First-principles data

r²SCAN predicts that Zr₄RhCu (Cmmm, No. 65) has a K_0 of 129 GPa.

r2SCAN+rVV10 gives SrLaBi2S6 (P21/c) a K_0 of 53 GPa.

r²SCAN gives MgFe₄Rh₅ (P4/mmm, No. 123) a K_0 of 187 GPa.

r²SCAN gives V5Mo3 (P4/mmm) a K_0 of 222 GPa.